Computed values

detailed balance with unit sticking on rev-vdW-DF2 predicts that the BHBr2/Mo(110) adsorption system (remark: this method missed its lab check on binding energies; some starts fell apart, so it may be short-lived) has a log10(k_des/s⁻¹) at 200 °C of -12.0, a log10(k_des/s⁻¹) at 300 °C of -7.0 and a log10(k_des/s⁻¹) at 400 °C of -3.5.
detailed balance with unit sticking on r2SCAN+rVV10//rev-vdW-DF2 predicts that SiClF3/IrSi(011), Si-terminated, axes b < a < c (remark: the same calculation in rev-vdW-DF2 missed its lab check on binding energies) has a log10(k_des/s⁻¹) at 200 °C of 12.0, a log10(k_des/s⁻¹) at 300 °C of 12.5 and a log10(k_des/s⁻¹) at 400 °C of 12.9.
detailed balance with unit sticking on rev-vdW-DF2 predicts that Ni(CH2CHCH2)2 on Si-terminated NiSi2(111) (remark: this method missed its lab check on binding energies) has a log10(k_des/s⁻¹) at 200 °C of -12.0, a log10(k_des/s⁻¹) at 300 °C of -6.8 and a log10(k_des/s⁻¹) at 400 °C of -3.1.
detailed balance with unit sticking on RPBE//rev-vdW-DF2 predicts that CH2CCH2 on Si-terminated RhSi(011) (MnP prototype, axes b < a < c) (remark: the same calculation in rev-vdW-DF2 missed its lab check on binding energies) has a log10(k_des/s⁻¹) at 200 °C of 9.0, a log10(k_des/s⁻¹) at 300 °C of 10.6 and a log10(k_des/s⁻¹) at 400 °C of 11.7.
detailed balance with unit sticking on rev-vdW-DF2 gives SiCl3CH3 adsorbed on Si-terminated PtSi(011) (axes b < a < c) (remark: this method missed its lab check on binding energies) a log10(k_des/s⁻¹) at 200 °C of 12.4, a log10(k_des/s⁻¹) at 300 °C of 12.9 and a log10(k_des/s⁻¹) at 400 °C of 13.3.
detailed balance with unit sticking on RPBE//rev-vdW-DF2 predicts that MoF6 on β-Mo2N(001) with both Mo and N atoms in the terminating layer (remark: the same calculation in rev-vdW-DF2 missed its lab check on binding energies) has a log10(k_des/s⁻¹) at 200 °C of -10.2, a log10(k_des/s⁻¹) at 300 °C of -5.6 and a log10(k_des/s⁻¹) at 400 °C of -2.4.
detailed balance with unit sticking on rev-vdW-DF2 predicts that AlH2Cl adsorbed on CoAl(110) exposing both Al and Co atoms (remark: this method missed its lab check on binding energies) has a log10(k_des/s⁻¹) at 200 °C of -21.0, a log10(k_des/s⁻¹) at 300 °C of -14.6 and a log10(k_des/s⁻¹) at 400 °C of -10.1.
detailed balance with unit sticking on RPBE//rev-vdW-DF2 predicts that RhF3 adsorbed on RhAl(110) exposing both Al and Rh atoms (remark: the same calculation in rev-vdW-DF2 missed its lab check on binding energies; some starts fell apart, so it may be short-lived) has a log10(k_des/s⁻¹) at 200 °C of -22.5, a log10(k_des/s⁻¹) at 300 °C of -15.4 and a log10(k_des/s⁻¹) at 400 °C of -10.5.
detailed balance with unit sticking on rev-vdW-DF2 predicts that AlH3(N(CH3)3) adsorbed on Ir(111) (remark: this method missed its lab check on binding energies) has a log10(k_des/s⁻¹) at 200 °C of -29.5, a log10(k_des/s⁻¹) at 300 °C of -21.4 and a log10(k_des/s⁻¹) at 400 °C of -15.7.
detailed balance with unit sticking on optB88-vdW//rev-vdW-DF2 gives the WF6/W(110) adsorption system (remark: the same calculation in rev-vdW-DF2 missed its lab check on binding energies; an adsorbed state has a lower form, perhaps behind a barrier; some starts fell apart, so it may be short-lived) a log10(k_des/s⁻¹) at 200 °C of 1.8, a log10(k_des/s⁻¹) at 300 °C of 4.1 and a log10(k_des/s⁻¹) at 400 °C of 5.7.
detailed balance with unit sticking on rev-vdW-DF2 gives the CH2CHOH/Cu(111) adsorption system (remark: this method missed its lab check on binding energies) a log10(k_des/s⁻¹) at 200 °C of 11.5, a log10(k_des/s⁻¹) at 300 °C of 12.2 and a log10(k_des/s⁻¹) at 400 °C of 12.7.
detailed balance with unit sticking on rev-vdW-DF2 gives MoI3 on Si-terminated Mo5Si3(110) (remark: this method missed its lab check on binding energies) a log10(k_des/s⁻¹) at 200 °C of -42.6, a log10(k_des/s⁻¹) at 300 °C of -31.8 and a log10(k_des/s⁻¹) at 400 °C of -24.3.
detailed balance with unit sticking on rev-vdW-DF2 predicts that cyclic surface species [C(CH2CH3)(SiH3)CHCHCHCH] on the Si termination of CoSi2(111) (remark: this method missed its lab check on binding energies) has a log10(k_des/s⁻¹) at 200 °C of 11.4, a log10(k_des/s⁻¹) at 300 °C of 12.4 and a log10(k_des/s⁻¹) at 400 °C of 13.0.
detailed balance with unit sticking on rev-vdW-DF2 gives Ru(dmpd)2 adsorbed on Ru(10-15) (dmpd: 2,4-dimethylpentadienyl) (remark: this method missed its lab check on binding energies; some starts fell apart, so it may be short-lived) a log10(k_des/s⁻¹) at 200 °C of -33.5, a log10(k_des/s⁻¹) at 300 °C of -24.5 and a log10(k_des/s⁻¹) at 400 °C of -18.2.
detailed balance with unit sticking on r2SCAN+rVV10//rev-vdW-DF2 gives HI adsorbed on Si-terminated ZrSi2(021) (axes c < a < b) (remark: the same calculation in rev-vdW-DF2 missed its lab check on binding energies) a log10(k_des/s⁻¹) at 200 °C of 10.3, a log10(k_des/s⁻¹) at 300 °C of 11.1 and a log10(k_des/s⁻¹) at 400 °C of 11.6.
detailed balance with unit sticking on rev-vdW-DF2 gives CH3N(CH3)CH2CH2NCH2 adsorbed on NiSi(111) exposing both Ni and Si atoms (remark: this method missed its lab check on binding energies) a log10(k_des/s⁻¹) at 200 °C of -8.1, a log10(k_des/s⁻¹) at 300 °C of -3.2 and a log10(k_des/s⁻¹) at 400 °C of 0.3.
detailed balance with unit sticking on rev-vdW-DF2 predicts that CH3CCH on Al-terminated Al3Ti(110) (remark: this method missed its lab check on binding energies) has a log10(k_des/s⁻¹) at 200 °C of -4.1, a log10(k_des/s⁻¹) at 300 °C of -0.3 and a log10(k_des/s⁻¹) at 400 °C of 2.3.
detailed balance with unit sticking on optB88-vdW//rev-vdW-DF2 gives the CO/Rh(211) adsorption system (remark: the same calculation in rev-vdW-DF2 missed its lab check on binding energies) a log10(k_des/s⁻¹) at 200 °C of -6.1, a log10(k_des/s⁻¹) at 300 °C of -2.3 and a log10(k_des/s⁻¹) at 400 °C of 0.3.
detailed balance with unit sticking on optB88-vdW//rev-vdW-DF2 predicts that cod adsorbed on Al-terminated θ-CuAl2(001) (cod: 1,5-cyclooctadiene) (remark: the same calculation in rev-vdW-DF2 missed its lab check on binding energies) has a log10(k_des/s⁻¹) at 200 °C of 3.5, a log10(k_des/s⁻¹) at 300 °C of 6.0 and a log10(k_des/s⁻¹) at 400 °C of 7.7.
detailed balance with unit sticking on optB88-vdW//rev-vdW-DF2 gives CO* on mixed Ru/Si-terminated RuSi(110) (CsCl structure) (remark: the same calculation in rev-vdW-DF2 missed its lab check on binding energies) a log10(k_des/s⁻¹) at 200 °C of -1.7, a log10(k_des/s⁻¹) at 300 °C of 1.3 and a log10(k_des/s⁻¹) at 400 °C of 3.4.
detailed balance with unit sticking on RPBE//rev-vdW-DF2 gives WCl5 adsorbed on Si-terminated tetragonal WSi2(112) (remark: the same calculation in rev-vdW-DF2 missed its lab check on binding energies) a log10(k_des/s⁻¹) at 200 °C of 5.0, a log10(k_des/s⁻¹) at 300 °C of 7.2 and a log10(k_des/s⁻¹) at 400 °C of 8.8.
detailed balance with unit sticking on rev-vdW-DF2 predicts that CH3CH2CH3 bound to the Si-terminated (210) face of TiSi (unit cell with b < c < a) (remark: this method missed its lab check on binding energies) has a log10(k_des/s⁻¹) at 200 °C of 11.3, a log10(k_des/s⁻¹) at 300 °C of 12.0 and a log10(k_des/s⁻¹) at 400 °C of 12.4.
detailed balance with unit sticking on optB88-vdW//rev-vdW-DF2 predicts that N2 adsorbed on Al3Sc(111) exposing both Al and Sc atoms (remark: the same calculation in rev-vdW-DF2 missed its lab check on binding energies) has a log10(k_des/s⁻¹) at 200 °C of 6.1, a log10(k_des/s⁻¹) at 300 °C of 8.0 and a log10(k_des/s⁻¹) at 400 °C of 9.3.
detailed balance with unit sticking on rev-vdW-DF2 predicts that HCHO on Si-terminated Mo3Si(110) (remark: this method missed its lab check on binding energies) has a log10(k_des/s⁻¹) at 200 °C of 4.1, a log10(k_des/s⁻¹) at 300 °C of 6.3 and a log10(k_des/s⁻¹) at 400 °C of 7.9.
detailed balance with unit sticking on optB88-vdW//rev-vdW-DF2 gives Co(CH2CHCH2)(CO)3 adsorbed on CoSi(100) exposing both Co and Si atoms (remark: the same calculation in rev-vdW-DF2 missed its lab check on binding energies; some starts fell apart, so it may be short-lived) a log10(k_des/s⁻¹) at 200 °C of -0.7, a log10(k_des/s⁻¹) at 300 °C of 2.9 and a log10(k_des/s⁻¹) at 400 °C of 5.3.
detailed balance with unit sticking on r2SCAN+rVV10//rev-vdW-DF2 gives CH3CH(CH3)CH3 adsorbed on TiN(100) exposing both N and Ti atoms (remark: the same calculation in rev-vdW-DF2 missed its lab check on binding energies) a log10(k_des/s⁻¹) at 200 °C of 10.4, a log10(k_des/s⁻¹) at 300 °C of 11.2 and a log10(k_des/s⁻¹) at 400 °C of 11.7.
detailed balance with unit sticking on rev-vdW-DF2 gives the HCHO/Pt(111) adsorption system (remark: this method missed its lab check on binding energies) a log10(k_des/s⁻¹) at 200 °C of 10.7, a log10(k_des/s⁻¹) at 300 °C of 11.8 and a log10(k_des/s⁻¹) at 400 °C of 12.5.
detailed balance with unit sticking on rev-vdW-DF2 gives the CoI2/Co(0001) adsorption system (remark: this method missed its lab check on binding energies) a log10(k_des/s⁻¹) at 200 °C of -27.0, a log10(k_des/s⁻¹) at 300 °C of -19.3 and a log10(k_des/s⁻¹) at 400 °C of -13.9.
detailed balance with unit sticking on r2SCAN+rVV10//rev-vdW-DF2 gives N2 on Si-terminated TaSi2(10-12) (remark: the same calculation in rev-vdW-DF2 missed its lab check on binding energies) a log10(k_des/s⁻¹) at 200 °C of 11.7, a log10(k_des/s⁻¹) at 300 °C of 12.3 and a log10(k_des/s⁻¹) at 400 °C of 12.7.
detailed balance with unit sticking on RPBE//rev-vdW-DF2 predicts that CpH adsorbed on Ni-terminated δ-Ni2Si(100) (axes b < a < c) (remark: the same calculation in rev-vdW-DF2 missed its lab check on binding energies) has a log10(k_des/s⁻¹) at 200 °C of 8.1, a log10(k_des/s⁻¹) at 300 °C of 9.8 and a log10(k_des/s⁻¹) at 400 °C of 10.9.
detailed balance with unit sticking on r2SCAN+rVV10//rev-vdW-DF2 predicts that HCp adsorbed on the nickel (111) surface (remark: the same calculation in rev-vdW-DF2 missed its lab check on binding energies) has a log10(k_des/s⁻¹) at 200 °C of -1.9, a log10(k_des/s⁻¹) at 300 °C of 1.4 and a log10(k_des/s⁻¹) at 400 °C of 3.8.
detailed balance with unit sticking on optB88-vdW//rev-vdW-DF2 gives Ir(CH2CHCH2)3 adsorbed on IrAl(110) exposing both Al and Ir atoms (remark: the same calculation in rev-vdW-DF2 missed its lab check on binding energies) a log10(k_des/s⁻¹) at 200 °C of 10.5, a log10(k_des/s⁻¹) at 300 °C of 11.8 and a log10(k_des/s⁻¹) at 400 °C of 12.7.